1. RhAl [Pm-3m], in tension along [110], other stresses relaxed: r²SCAN (remark: past the first instability in r2SCAN) shortest Rh–Al bond length at peak stress among bonds present in the unstrained crystal 2.48 angstrom, length of the longest original Rh–Al bond at the stress maximum 3.01 angstrom, smallest rhodium–rhodium separation at maximum stress between atoms that were neighbours at zero strain 2.91 angstrom, maximum Rh-Rh distance at maximum stress among pairs that are neighbors at zero strain 3.31 angstrom, smallest aluminum–aluminum separation at maximum stress between atoms that were neighbours at zero strain 2.91 angstrom, maximum Al-Al distance at maximum stress among pairs that are neighbors at zero strain 3.31 angstrom